## ReRh2 (Cmcm), at 7.5 GPa
hybrid DFT (HSE06) results
minimum optical phonon frequency ω_min at the Γ point (imaginary modes negative): 108.9 1/cm

## Y4Te3S4 (C2/m)
DFT-PBEsol results
minimum optical phonon frequency ω_min at the Γ point (imaginary modes negative): -32.62 1/cm
mean electronic dielectric constant ε_∞: 9.165
n_∞ (orientational average): 3.027

## D022 TaPd3 (I4/mmm), +3.6% uniaxial strain along [100]
DFT (r2SCAN) results
minimum optical phonon frequency ω_min at the Γ point (imaginary modes negative): 113.7 1/cm

## CuGaI4 (I-4), at 1.5 GPa
DFT (r2SCAN) results
minimum optical phonon frequency ω_min at the Γ point (imaginary modes negative): 48.38 1/cm

## W4Nb7Mo (I4/mmm), on the lattice of Ta4Nb7Mo
DFT-PBEsol results
minimum optical phonon frequency ω_min at the Γ point (imaginary modes negative): 63.91 1/cm

## Ca2Au2PAs (P3m1), at 4 GPa
hybrid DFT (HSE06) results
minimum optical phonon frequency ω_min at the Γ point (imaginary modes negative): 24.95 1/cm

## Ba3Sr4O7 (Immm)
DFT-PBEsol results
minimum optical phonon frequency ω_min at the Γ point (imaginary modes negative): 53.30 1/cm
mean electronic dielectric constant ε_∞: 4.076
n_∞ (orientational average): 2.019

## In3AlP3As (R3m), on the lattice of In3AlP3Sb
DFT (r2SCAN) results
minimum optical phonon frequency ω_min at the Γ point (imaginary modes negative): 69.11 1/cm

## MoPt3 (I4/mmm)
EAM (force field) results
minimum optical phonon frequency ω_min at the Γ point (imaginary modes negative): 95.99 1/cm

## AgBiW2O8 (I-4)
MACE-MPA-0 (machine-learned potential) results
minimum optical phonon frequency ω_min at the Γ point (imaginary modes negative): 15.30 1/cm

## 1T-ZrTe2 (P-3m1), +3% uniaxial strain along [11-20], other dimensions held
rVV10 results
minimum optical phonon frequency ω_min at the Γ point (imaginary modes negative): 95.35 1/cm

## CdV2O4 (Fd-3m)
DFT (r2SCAN) results
remark: not the ground state; doubtful: the run may have ended in a false, metastable or unconverged electronic or spin state
minimum optical phonon frequency ω_min at the Γ point (imaginary modes negative): -1293 1/cm

## CuF3 (R-3c), -1.2% biaxial strain in the (10-10) plane
DFT-PBEsol results
minimum optical phonon frequency ω_min at the Γ point (imaginary modes negative): 93.15 1/cm

## LaSc2O4I (P4/mmm)
DFT-PBEsol results
minimum optical phonon frequency ω_min at the Γ point (imaginary modes negative): -45.12 1/cm

## GaInAsSb (P3m1)
BEEF-vdW results
minimum optical phonon frequency ω_min at the Γ point (imaginary modes negative): 25.35 1/cm

## Ta5W (C2/m)
hybrid DFT (HSE06) results
minimum optical phonon frequency ω_min at the Γ point (imaginary modes negative): 102.6 1/cm

## epsilon-Ag3Sn (Pmmn), +2% biaxial strain in the (001) plane
DFT-PBEsol results
minimum optical phonon frequency ω_min at the Γ point (imaginary modes negative): 63.92 1/cm

## Ti5Ta (P-62m)
PET-OMat-S (machine-learned potential) results
minimum optical phonon frequency ω_min at the Γ point (imaginary modes negative): 68.93 1/cm

## SnCl4 (I-42m)
r2SCAN+D3(BJ) results
minimum optical phonon frequency ω_min at the Γ point (imaginary modes negative): 63.04 1/cm

## MgGeF6 (Fm-3m)
SOGGA results
minimum optical phonon frequency ω_min at the Γ point (imaginary modes negative): -50.59 1/cm
mean electronic dielectric constant ε_∞: 1.935
n_∞ (orientational average): 1.391
birefringence (n_e − n_o): 0.000

## KSeO4 (P-1)
DFT-PBEsol results
minimum optical phonon frequency ω_min at the Γ point (imaginary modes negative): 48.87 1/cm

## ordered SnSe0.5Te0.5 (R-3m), on the lattice of Pb2SeTe
DFT (r2SCAN) results
minimum optical phonon frequency ω_min at the Γ point (imaginary modes negative): -80.61 1/cm

## LiTlGeF6 (P312)
DFT (r2SCAN) results
minimum optical phonon frequency ω_min at the Γ point (imaginary modes negative): 49.90 1/cm
mean electronic dielectric constant ε_∞: 2.236
n_∞ (orientational average): 1.496
birefringence (n_e − n_o): 0.034

## D03 Fe3Ge, +1% biaxial strain in the (110) plane
DFT-PBEsol results
minimum optical phonon frequency ω_min at the Γ point (imaginary modes negative): 209.2 1/cm